Simulation summary

crystal	symmetry	case	method	remark	defect formation energy [eV]
Ge3Si3N8	P-6	neutral F interstitial, 28-atom cell, from the pure elements	optB88-vdW	doubtful: it includes the strain energy of another functional's geometry	-0.75
orthorhombic O6 Pd3 Zn1	#65	neutral Zn self-interstitial (Znᵢ), 40-atom cell, from the pure elements	SOGGA11	doubtful: it includes the strain energy of another functional's geometry	1.66
In2GaAl3P6	C2	neutral Al-on-In antisite (site 1 of 2), 36-atom cell, from the pure elements	optB86b-vdW	doubtful: it includes the strain energy of another functional's geometry	-0.98
Zr8ZnN4	P-1	neutral Zr vacancy (site 1 of 2), 26-atom cell, from the pure elements	SevenNet-0 (machine-learned potential)	-	2.53